First-principles data

cubic K2Ge2O3 (I2_13, #199) was studied in r2SCAN, where its heat of formation equals -1.60 eV/atom.
Within r²SCAN+U, cubic VTlF3 (Pm-3m, #221) is found to have a heat of formation of -2.61 eV/atom.
Li2MnF5 (C2/c) was studied in PBE, where its heat of formation equals -2.71 eV/atom.
fcc Hg was studied in r2SCAN, where its heat of formation equals 0.01 eV/atom.
tetragonal CuRhRuZr6 (I4cm, #108) was studied in r2SCAN, where its heat of formation equals -0.37 eV/atom.
Within HSE06, Sc2O3 (P-3m1) is found to have a heat of formation of -3.59 eV/atom. Measurements on Sc2O3 (C-type (bcc), Ia-3) find a formation enthalpy of -1909 kJ/mol, or -3.957 eV/atom (298.15 K).
orthorhombic MnCrAs2 (Pmc2_1, #26) was studied in PBE, where its heat of formation equals -0.20 eV/atom.
hexagonal Ru3LaAs2 (P6/mmm, #191) was studied in r2SCAN, where its heat of formation equals -0.57 eV/atom.
Within r2SCAN, LaNb2O6 (Cmmm) is found to have a heat of formation of -3.19 eV/atom.
trigonal ReCrTaB6 (P3m1, #156) (no spin) was studied in r2SCAN, where its heat of formation equals -0.46 eV/atom.
Within PBE, Na3TaS4 (I-43m) is found to have a heat of formation of -1.13 eV/atom.
hexagonal Rh6LiP4 (P-6m2, #187) was studied in r2SCAN, where its heat of formation equals -0.82 eV/atom.
orthorhombic Ni2ThSi (Cmcm, #63) was studied in r2SCAN, where its heat of formation equals -0.63 eV/atom.
AgPdF3 (Pm-3m) was studied in r2SCAN, where its heat of formation equals -1.22 eV/atom.
Within r²SCANh, orthorhombic AgBaO2Br (Cmcm, #63) is found to have a heat of formation of -1.47 eV/atom.
CuCoO3 (R32) was studied in r²SCANh, where its heat of formation equals -0.96 eV/atom.
Within r2SCAN, hexagonal Be2Ru9Lu3B4 (P6/mmm, #191) is found to have a heat of formation of -0.41 eV/atom.
Within PBE, hexagonal SnAuY (P6_3mc, #186) is found to have a heat of formation of -0.84 eV/atom.
Within r²SCAN+rVV10, rhombohedral U2Ni5O12 (R-3, #148) is found to have a heat of formation of -2.02 eV/atom.
rhombohedral ordered CoSb1.5As1.5 (R-3, #148) was studied in PBE, where its heat of formation equals -0.21 eV/atom.
Within r2SCAN, cubic MnLi4H6 (Im-3m, #229) is found to have a heat of formation of -0.31 eV/atom.
BaCa(CO3)F2 (P63/mmc) was studied in r2SCAN, where its heat of formation equals -3.09 eV/atom.
monoclinic TiMn2Ni3O8 (Cm, #8) was studied in r²SCAN+U, where its heat of formation equals -1.89 eV/atom.
tetragonal Mo2CsBr6Cl (I4_1/amd, #141) was studied in r²SCAN+U+rVV10, where its heat of formation equals -1.16 eV/atom.
Within r²SCANh, tetragonal CuSrO2 is found to have a heat of formation of -1.94 eV/atom.
trigonal PtTeSe (P3m1, #156) was studied in r²SCAN+D4, where its heat of formation equals -0.43 eV/atom.
Within PBE, LaNiIn4 (Cmcm) is found to have a heat of formation of -0.40 eV/atom.
tetragonal CrCoF6 (I4/m, #87) was studied in r²SCAN+U, where its heat of formation equals -2.56 eV/atom.
ThAs2O7 (Cmcm) was studied in PBE, where its heat of formation equals -2.02 eV/atom.
triclinic Na2Mg(SO3)2·2H2O (P-1, #2) was studied in r²SCAN+rVV10, where its heat of formation equals -1.66 eV/atom.
Within PBE, orthorhombic Cr2F5 (Imma, #74) is found to have a heat of formation of -2.46 eV/atom.
hexagonal PrRbSe2 (P6_3/mmc, #194) was studied in PBE, where its heat of formation equals -1.73 eV/atom.